DFT-r2SCAN predicts that tetragonal SrGaF5 (I4/m) has a d_NN(Ga–F) of 1.82 Å and a d_NN(Sr–F) of 2.37 Å.
DFT-r2SCAN predicts that monoclinic CuMgF5 (P2_1/c) has a d_NN(Cu–F) of 1.84 Å and a d_NN(Mg–F) of 1.92 Å.
DFT-r2SCAN gives Yb2BiO2(AsO4) (Cmc21) a d_NN(As–O) of 1.70 Å, a d_NN(Bi–O) of 2.23 Å and a d_NN(Yb–O) of 2.29 Å.
DFT-r2SCAN gives Zr6Si2B (P-62m) a d_NN(Zr–B) of 2.53 Å and a d_NN(Zr–Si) of 2.85 Å.
DFT-r2SCAN predicts that monoclinic TiZn2Al5 (C2/m) has a d_NN(Zn–Al) of 2.56 Å and a d_NN(Ti–Al) of 2.75 Å.
DFT-r2SCAN gives monoclinic Ce4Ni6Al23 (C2/m) a d_NN(Ni–Al) of 2.34 Å, an Al–Al nearest-neighbor distance of 2.60 Å and a d_NN(Ce–Al) of 3.07 Å.
DFT-r2SCAN predicts that tetragonal CeCr4Al8 (I4/mmm) has a Cr–Cr nearest-neighbor distance of 2.60 Å, a d_NN(Cr–Al) of 2.63 Å, an Al–Al nearest-neighbor distance of 2.72 Å and a d_NN(Ce–Al) of 3.19 Å.
DFT-r2SCAN predicts that cubic CsNa4Cu3F12 (Im-3) has a d_NN(Cu–F) of 1.84 Å, a d_NN(Na–F) of 2.29 Å and a d_NN(Cs–F) of 3.05 Å.